formula  symmetry  system  theory  remark  result
enargite-type Cu3S4Sb  -  r2SCAN-relaxed structure, c < b < a  LAK  its Fermi surface is small, so slight doping could change this greatly; it has a gap, or nearly one, in some functional, so may be no metal  ballistic conductance per area (across the (111) plane) 0.00170 ×10¹⁵ S/m²
LuOsB2  Pnma  r2SCAN structure, axes b < a < c  GGA-PBEsol  -  ballistic conductance per area (across the (111) plane) 0.252 ×10¹⁵ S/m²
CaGa  #63  r2SCAN-relaxed structure, a < c < b  LAK  the lattice has imaginary phonons at 295 K in one or more functionals  ballistic conductance per area (across the (111) plane) 0.480 ×10¹⁵ S/m²
β-tungsten monoboride  #63  -  r²SCAN  not checked against measurements  ballistic conductance per area (across the (111) plane) 1.05 ×10¹⁵ S/m²; ballistic conductance per area (mean over all planes) 1.05 ×10¹⁵ S/m²
Ga2Ir  #63  r2SCAN-relaxed structure, a < c < b  HSE06  -  ballistic conductance per area (across the (111) plane) 0.537 ×10¹⁵ S/m²
LaPt2Si2  #129  structure optimized with r2SCAN  HSE06  -  ballistic conductance per area (across the (001) plane) 0.291 ×10¹⁵ S/m²; ballistic conductance per area (across the (100) plane) 0.674 ×10¹⁵ S/m²; ballistic conductance per area (across the (110) plane) 0.661 ×10¹⁵ S/m²; ballistic conductance per area (across the (101) plane) 0.630 ×10¹⁵ S/m²; ballistic conductance per area (across the (111) plane) 0.637 ×10¹⁵ S/m²
LuAgSn  P63mc  r2SCAN structure  GGA-PBEsol  -  ballistic conductance per area (across the (0001) plane) 0.0968 ×10¹⁵ S/m²; ballistic conductance per area (across the (10-10) plane) 0.158 ×10¹⁵ S/m²; ballistic conductance per area (across the (11-20) plane) 0.163 ×10¹⁵ S/m²; ballistic conductance per area (across the (10-11) plane) 0.148 ×10¹⁵ S/m²
OsPTi  #189  structure optimized with r2SCAN  HSE06  -  ballistic conductance per area (across the (0001) plane) 0.507 ×10¹⁵ S/m²; ballistic conductance per area (across the (10-10) plane) 0.314 ×10¹⁵ S/m²; ballistic conductance per area (across the (11-20) plane) 0.308 ×10¹⁵ S/m²; ballistic conductance per area (across the (10-11) plane) 0.465 ×10¹⁵ S/m²